Computed values

am-SiO2 with a surface OH concentration of 4.1 per nm², Cl atom (in ClHSi; bonded to Si) of the adsorbed product of the step O-H* + O-SiHCl2* → (O)2SiHCl* + HCl (earlier: SiHCl3 binds at O-H and loses Cl as HCl), 0.69 nm⁻² coverage / PBEsol ΔSCF on r2SCAN+rVV10 geometries (remark: not checked against measurements; one small patch, and a learned potential made the glass; the surface is metastable, as it has a lower form; the product may have lower forms) / Cl 2p3/2 core-level shift (CLS) from the line of Cl bound to Si in gas-phase SiHCl3: -0.67 eV
Cu (#225), (111) cleavage through a layer of substitutional Cr on Cu sites, 4.52 Cr atoms/nm² (1 per 4 primitive surface cells), charge-neutral supercell, cleaved between atomic layers 2.06 Å apart / r2SCAN / maximum local magnetic moment at a rigid opening of 0.25 Å: 3.28 μ_B / maximum local magnetic moment at a rigid opening of 0.45 Å: 3.32 μ_B / maximum local magnetic moment at a rigid opening of 0.5 Å: 3.33 μ_B / maximum local magnetic moment at a rigid opening of 0.65 Å: 3.35 μ_B / maximum local magnetic moment at a rigid opening of 0.9 Å: 3.37 μ_B / maximum local magnetic moment at a rigid opening of 1.4 Å: 3.39 μ_B
nonpolar o-phase (Pbcn) HfO2 (110) film with 4 layers of metal ions and vacuum on both sides, Miller indices referred to a 4.9 × 5.7 × 5.2 Å cell, 3 H2O adsorbed per 39 Å² surface cell on each side / r2SCAN on r2SCAN+rVV10 geometries (remark: not checked against measurements) / relative energy ΔE taking the bulk m-phase (P21/c) and isolated H2O at 0 K as zero: -0.4 meV per cation / parent bulk phase energy with the monoclinic (P21/c) bulk set to zero: 92.7 meV per cation
clean (110) surface of molybdenum, inhibitor layer of CF3COOH (bound by CF3COOH → C2OF3* + O* + ½ H2), simulation cell cross-section 1.54 nm² / optB88-vdW//r2SCAN+rVV10 (remark: r2SCAN+rVV10 missed its lab check on layers' densities and losses; the first product reacted further) / reaction energy per newly adsorbed molecule as the surface density rises from 0 to 0.7 molecules/nm²: -4.17 eV / reaction energy per newly adsorbed molecule as the surface density rises from 0.7 to 1.3 molecules/nm²: -4.21 eV / reaction energy per newly adsorbed molecule as the surface density rises from 1.3 to 2 molecules/nm²: -3.92 eV / reaction energy per newly adsorbed molecule as the surface density rises from 2 to 2.6 molecules/nm²: -3.28 eV / reaction energy per newly adsorbed molecule as the surface density rises from 2.6 to 3.3 molecules/nm²: -3.38 eV / reaction energy per newly adsorbed molecule as the surface density rises from 3.3 to 3.9 molecules/nm²: -2.51 eV
the reaction NH* + O* → OH* + N* on Si-terminated CoSi2(111) precovered with 16.1 Si per nm², 1.12 nm² cell / RPBE//rev-vdW-DF2 (remark: the surface itself rearranges) / reverse activation barrier from the separately adsorbed products: 0.72 eV
(2×1)-reconstructed Si(100) surface with each dimer atom capped by one H, Hf atom (in C12H30HfN3; bonded to 3 N, and to Si of the surface) of the adsorbed product of the step Si-H* + Hf(NEt2)4 → Si-Hf(NEt2)3* + HNEt2, 0.85 nm⁻² coverage / PBEsol ΔSCF on r2SCAN+rVV10 geometries (remark: not checked against measurements; the product may have lower forms; less sure for a transition metal in a compound) / core-level Hf 4f7/2 binding-energy shift (relative to Hf bonded to 4 N in gaseous Hf(NEt2)4): 0.03 eV
a-InGaZnO (In:Ga:Zn = 1:3:2), O atom (neighbours Ga at 1.85 Å (which has 4 O), Ga at 1.87 Å (3 O), In at 2.19 Å (5 O); 2.65 Å from the defect) at an O vacancy (charge +1; the missing O was bonded to 3 In and 1 Ga; nearest metals Ga at 1.8 Å, In at 2.4 Å, In at 2.5 Å, In at 2.6 Å and Zn at 3.0 Å) / LAK on r2SCAN geometries (remark: a learned potential made the glass; this form is never the stable one in HSE06) / s-projected atomic spin population (PAW sphere): 0.007 electrons / p component of the local spin magnetization in the PAW sphere: 0.045 electrons
gaseous Al(nBu)Cl2, name: butyldichloroaluminium / PBE0-D3(BJ)//ωB97X-D3(BJ) (remark: not checked against measurements) / electron affinity E(optimized neutral) − E(optimized anion): 0.84 eV / anion vertical electron detachment energy (VEDE): 1.98 eV
polar orthorhombic (Pca21) ZrO2 with Mg on 6.25% of the cation sites and compensating vacancies on 3.12% of the O sites, fully relaxed, one Zr30Mg2O62 special quasirandom structure (SQS), single-domain, x_1 along the long axis and x_3 along P, with P referenced to fluorite / r2SCAN+rVV10 (remark: not checked against measurements) / stiffness matrix element C44: 64 GPa / stiffness matrix element C55: 66 GPa / stiffness matrix element C66: 90 GPa
InGaZnO4 (#10), Si–O defect pair (Si_{Ga}–O_{i}), Ga and Zn ordered in rows, charge -1, C1 symmetry, atom: the defect's Si, with 5 O as neighbours / r2SCAN / Einstein frequency along the stiffest axis (all other atoms fixed): 649 cm^-1 / ν̃_E (intermediate-stiffness axis, all other atoms fixed): 563 cm^-1 / single-atom vibrational frequency in the softest direction with all other atoms frozen: 497 cm^-1
gas-phase reaction RuO3 → RuO + O2 / transition-state theory on ωB97M(2)//PBE0-D3(BJ) with Lindemann falloff (remark: the same calculation in ωB97M-V missed its lab check on main-group rates; the saddle lies below the separated products; far from the other functionals; spin-orbit coupling is treated only roughly; the products need a change of spin) / log₁₀ kub (s⁻¹), upper bound at T = 300 °C and p(N2) = 100 Pa: -33.1
the fcc Rh(111) / 12.4 Si atoms per nm² / fcc Rh(111) junction, listed from the bottom up, close-packed rows parallel, the two leads twinned / r2SCAN (remark: this method missed its lab check; an idealized interface; it has moments that may be an artifact; a lower structure may exist) / work of separation W_sep at the weakest plane: 3.60 J/m2
[WO3(O2)]²⁻ in aqueous solution, roughly trigonal bipyramidal, singlet, ligand bound by 2 O; ligand, in any protonation state: peroxide / ωB97M-V/SMD//B3LYP-D4 with 12 explicit outer waters / Σq_IAO(outer H2O): -0.56 e
a 3-atom Ru cluster on bare rutile TiO2(110), unreacted with the surface / rev-vdW-DF2 (remark: the same calculation in r2SCAN+rVV10 missed its lab check; depends on the slab's thickness) / energy of the heaped or upright form less the flat-lying form: 0.57 eV
reaction Ru(EtCp)(dmpd)* → Ru(EtCp)* + dmpd* on Ru(0001) precovered with 5.0 O per nm², 1.59 nm² cell, dmpd: 2,4-dimethylpentadienyl / harmonic transition-state theory on RPBE//rev-vdW-DF2 (remark: the barrier may be too high, as the path starts above the reactants' lowest state; the path may rise further; only an estimate, as no saddle converged; may be too fast, as any rise to the separated fragments isn't counted) / log10 of the reactive uptake coefficient at 300 °C, excluding site blocking by the layer: -32.7
tetragonal (P42/nmc) Hf0.5Zr0.5O2 with Ce on 9.38% of the cation sites, stress-free, one quasi-random Zr15Hf14Ce3O64 cell / r2SCAN+rVV10 (remark: not checked against measurements) / VRH bulk modulus: 196 GPa / Hill-averaged shear modulus: 71 GPa
pair of neutral Be and Tc atoms in vacuum, lowest of the calculated electronic states / scalar-relativistic r2SCAN / ΔE from the lowest to the next-lowest electronic configuration found at R = 2 Å: 0.12 eV
H2PO4⁻-mediated Si–O bond scission in the SiO2 model cluster SiF3-OSiH3 in water, plus 3 explicit H2O, etchant conc. 1 M, proceeding associatively / PBE0-D3(BJ)/SMD//B3LYP-D4 (remark: this method missed its lab check; in ωB97M-V/SMD it lies below a neighboring minimum, so is no barrier from that side) / fourth transition-state free energy with respect to infinitely separated reactants (hydrogen transfer, 25 °C): 2.4 kJ/mol
clean (110) surface of tungsten, reaction SiH2I2 → SiH2I* + I* at a full inhibitor layer of butanethiol (bound by BuSH → C4H9* + S* + ½ H2; 2.7 per nm²), A = 1.48 nm², P = 10 Pa / transition-state theory on r2SCAN+rVV10 (remark: not checked against measurements; from a constrained structure, not a true saddle; other bonds change too; the inhibitors move aside, over an unknown barrier; the top may be a constrained point on the way into the layer; with estimated vibrations) / log10 of net reaction events per site per second at 250 °C, disregarding competing reactions: -5.9 / log10 of net reaction events per site per second at 400 °C, disregarding competing reactions: -4.8 / log10 of net reaction events per site per second at 550 °C, disregarding competing reactions: -4.1
(0001) face of beta-Si3N4 bearing 6.0 NH2 and 6.0 NH species per square nanometre, Hf atom (in C6H18HfN3; bonded to 3 N, and to 2 N of the surface) of the adsorbed product of the step N-Hf(NEtMe)3* + NH3 → N-Hf(NH2)(NEtMe)2* + HNEtMe (earlier: Hf(NEtMe)4 binds at N-H and loses NEtMe as HNEtMe), 0.67 nm⁻² coverage / r2SCAN+rVV10 (remark: the product may have lower forms) / minimum Hf–N bond length: 2.05 Å / maximum Hf–N bond length: 2.10 Å / shortest Hf(adsorbate)–N(surface) bond length: 2.12 Å / d_max(Hf–N_surf): 2.57 Å / perpendicular height above the outermost heavy atom of the adsorbate-free substrate: 1.5 Å
pair of neutral W and Tl atoms in vacuum, lowest electronic state found, relative to the separated-atom limit / scalar-relativistic CCSD(T) (remark: not checked against measurements; lacks spin-orbit coupling, which matters here; less sure, as one determinant describes the pair poorly) / interaction energy at a separation of 1.4 Å: 62.61 eV / interaction energy at a separation of 1.5 Å: 41.68 eV / interaction energy at a separation of 2 Å: 4.577 eV
amorphous Al2O3 film surface with an areal OH density of 7.2/nm², reaction O-H* + HfCp2Cl2 → O-Hf(C5H5)2Cl* + HCl (HfCp2Cl2 = dichlorobis(cyclopentadienyl)hafnium), A = 1.11 nm², P = 10 Pa / transition-state theory on HSE06-D3(BJ)//r2SCAN+rVV10 (remark: r2SCAN+rVV10 missed its lab check on sticking probabilities; no saddle was found; one patch of a glass that a learned potential made; the slab has a lower form; with estimated vibrations) / log10 of net reaction events per site per second at 150 °C, disregarding competing reactions: 4.1 / log10 of net reaction events per site per second at 250 °C, disregarding competing reactions: 4.1 / log10 of net reaction events per site per second at 350 °C, disregarding competing reactions: 4.0 / log10 of net reaction events per site per second at 450 °C, disregarding competing reactions: 4.0
Si3N4 capped with SiO2, Si atom (bonded to 4 N at 1.66 to 1.74 Å; 3.1 Å from the defect's centre; 6.8 Å into the amorphous Si3N4 from the interface) at an N vacancy (charge -3; 4.6 Å into the amorphous Si3N4 from the interface) in a stack / r2SCAN ΔSCF on HSE06 geometries (remark: atoms' shifts narrowly missed their lab check; one small model of the interface; atoms move off their sites; the frozen core made Si's shifts 12% too large in test molecules) / Si 2p chemical shift relative to the same atom in the absence of the defect: -2.99 eV
H3O⁺-mediated Si–O bond hydrolysis in SiF3–OSiF3 (SiO2 cluster model) in aqueous solution, plus 3 explicit H2O, etchant conc. 1 M, proceeding associatively / LC-ωPBE-D3(BJ)/SMD//B3LYP-D4 (remark: this method missed its lab check; the change with temperature is unreliable; probably too high, as the hydronium must stay beside the bond) / log10 of the pseudo-first-order Eyring rate constant per bond in s⁻¹ at 80 °C and 1 mol/L etchant: 0.9 / log10 of the pseudo-first-order Eyring rate constant per bond in s⁻¹ at 160 °C and 1 mol/L etchant: 1.2
Si-H oxidation of SiF3-H by CH3COOOH(aq), explicit solvation by 3 extra waters, 1 molar etchant, oxidation in more than one elementary step / PBE0-D3(BJ)/SMD//B3LYP-D4 (remark: this method missed its lab check; the change with temperature is unreliable; B3LYP-D4 and ωB97M-V disagree, so the saddle may be misplaced) / log10 of the pseudo-first-order Eyring rate constant per bond in s⁻¹ at 80 °C and 1 mol/L etchant: 3.8
interstitial F in amorphous In-Ga-Zn oxide (In:Ga:Zn = 1:3:6), charge -1, as a fluoride ion, with F bonded to Ga at 1.99 Å, Zn at 2.18 Å / r2SCAN (remark: a learned potential made the glass) / highest harmonic wavenumber of the defect with the host atoms frozen: 377 cm^-1 / net charge on that F (Bader partitioning): -0.82 e
HfCp(NH) adsorbed on Hf/N-terminated HfN(100) / RPBE//rev-vdW-DF2 (remark: the same calculation in rev-vdW-DF2 missed its lab check; the program warned about an electronic state) / formation energy relative to Hf(s), CH4(g), NH3(g) and H2(g): 4.80 eV
V_O defect in amorphous In-Ga-Zn oxide, In/Ga/Zn = 5/1/6, site-averaged value / HSE06 (relaxed in HSE06) + transition-state theory with r2SCAN prefactors (remark: a learned potential made the glass; not checked against measurements) / common logarithm of the vacancy jump frequency in s⁻¹ over the lowest barrier, charge state +2, at 100 °C: 5.8 / common logarithm of the vacancy jump frequency in s⁻¹ over the lowest barrier, charge state +2, at 250 °C: 7.7 / common logarithm of the vacancy jump frequency in s⁻¹ over the lowest barrier, charge state +2, at 400 °C: 8.9
AlN, vacancy–H defect pair (Va_{N}–H_{i}), charge +1, spin 1/2, about C1 symmetry, nucleus: Al with 3 N at 1.85 to 1.89 Å, 3.17 Å from the atom with the most spin / HSE06 (remark: this charge is never the stable one; the isotropic part lacks core polarization) / a_iso(²⁷Al): 216 MHz / ²⁷Al anisotropic hyperfine constant b (A∥ = a + 2b): 20.7 MHz
aqueous cleavage of the Si-H bond of Si(SiH3)(PH2)(OH)-H (a cluster model of silicon with phosphorus) by HF, plus 3 explicit H2O, etchant conc. 1 M, proceeding associatively / ωB97M-V/SMD//B3LYP-D4 (remark: this method missed its lab check) / electronic complexation energy (reactant complex minus separated reactants): -27.3 kJ/mol / TS1 electronic energy relative to infinitely separated reactants (Si-F bond forming, 2 H transfers): -2.6 kJ/mol / Eel(adduct intermediate) − Eel(separated reactants): -10.1 kJ/mol / electronic energy of the second transition state (Si–H bond breaking with hydrogen transfer) with respect to the isolated reactants: 20.6 kJ/mol / electronic energy change from the isolated reactants to the product complex: -103.2 kJ/mol
bare NiAl(110), Cl atom (bonded to Mo, and to Al of the surface; Cl-Mo 2.68 Å, Cl-surface Al 2.25 Å) of intact adsorbed MoOCl4, coverage 1.08 per nm² / r2SCAN ΔSCF on r2SCAN+rVV10 geometries (remark: not checked against measurements; may be in another magnetic state; at best metastable, as a reacted form is lower) / Cl 2p3/2 core-electron binding energy shift (ΔCEBE) relative to Cl bound to Mo in an isolated MoOCl4 molecule once the adsorbate-free substrate's work function is added: -2.67 eV / initial-state Cl 2p3/2 chemical shift referenced to Mo-bonded Cl in the free MoOCl4 molecule, after adding the surface's pre-adsorption work function: -0.64 eV / final-state contribution to the Cl 2p3/2 core-level shift relative to Cl bonded to Mo in gas-phase MoOCl4, with the work function of the adsorbate-free surface added: -2.03 eV
diamond (C), substitutional Na atom (NaC), defect charge +1, spin moment 2 μB, concentration 1·10²⁰ cm⁻³, neglecting scattering by free electrons and holes / PBEsol (partly with r2SCAN force constants) + T-matrix and Boltzmann transport (remark: the same calculation in r2SCAN missed its lab check on dopants that give free carriers; leaves out scattering by the defect's spin or reorientation; rough, as its spin state depends on the k-points; sensitive to a small gap between the defect's levels) / κ_lat at 300 K with the defects modeled as pure mass disorder: 1310 W m-1 K-1 / κ_lat at 300 K with the defect modeled as a pure force-constant perturbation: 572 W m-1 K-1